Calculated properties

## TaV2Pd8 (C2/m)
r²SCAN results
N(E_F) with SOC: 0.74 per eV per atom

## monoclinic Pb6BiSb2I3 (C2/m)
r²SCAN+rVV10 results
N(E_F) with SOC: 0.05 per eV per atom

## monoclinic Hf2TiNi2Pd2As4 (Pm)
r²SCAN results
N(E_F) with SOC: 0.11 per eV per atom

## tetragonal IrPd2Al3 (P4/mmm)
r²SCAN results
N(E_F) with SOC: 0.24 per eV per atom

## Y2PtSe (R3m)
r²SCAN+rVV10 results
N(E_F) with SOC: 0.31 per eV per atom

## Ti4TaRh5 (P4/mmm)
r²SCAN results
N(E_F) with SOC: 0.69 per eV per atom
E_coh with spin-orbit coupling: 5.98 eV atom⁻¹

## tetragonal Ta3PdAg (I4mm)
r²SCAN results
N(E_F) with SOC: 0.55 per eV per atom

## tetragonal Au4InSn2Bi (I4/mmm)
r²SCAN results
N(E_F) with SOC: 0.39 per eV per atom

## tetragonal Pt2CoAl (I4/mmm)
r²SCAN results
N(E_F) with SOC: 0.25 per eV per atom
E_coh with spin-orbit coupling: 5.28 eV atom⁻¹

## monoclinic Pd3Pt4Cu (C2/m)
r²SCAN results
N(E_F) with SOC: 1.26 per eV per atom

## monoclinic CsK2Te2 (P21/m)
r²SCAN+rVV10 results
N(E_F) with SOC: 0.05 per eV per atom

## tetragonal TlCrBrCl2 (P4/mmm)
r²SCAN+U+rVV10 results
N(E_F) with SOC: 0.16 per eV per atom